Computed values

At the DFT-PBEsol level, AuPO$_{4}$ (C2/c) shows an enthalpy of formation of -1.37 eV atom⁻¹.
At the vdW-DF-cx level, La$_{2}$PdCuZn$_{4}$ (Amm2) (remark: doubtful: it includes the strain energy of another functional's geometry) shows an enthalpy of formation of -0.43 eV atom⁻¹.
At the rSCAN level, Mg2RuSn (P63/mmc) (remark: doubtful: it includes the strain energy of another functional's geometry) shows an enthalpy of formation of -0.20 eV atom⁻¹.
At the DFT-r2SCAN level, CaCo$_{2}$SiSb (I4mm) shows an enthalpy of formation of -0.41 eV atom⁻¹.
At the WC level, LuIr$_{4}$Au (F$\bar{4}$3m) (remark: doubtful: it includes the strain energy of another functional's geometry) shows an enthalpy of formation of -0.19 eV atom⁻¹.
According to vdW-DF-cx, Cs$_{3}$RbAu$_{2}$P$_{2}$ (Pm) (remark: doubtful: it includes the strain energy of another functional's geometry) has an enthalpy of formation of -0.49 eV atom⁻¹.
At the SCAN level, In$_{5}$P$_{4}$Sb (I$\bar{4}$m2) (remark: doubtful: it includes the strain energy of another functional's geometry) shows an enthalpy of formation of -0.27 eV atom⁻¹.
According to MACE-MPA-0 (machine-learned potential), Mn$_{5}$Fe$_{3}$N$_{2}$ (I4/mmm) has an enthalpy of formation of -0.15 eV atom⁻¹.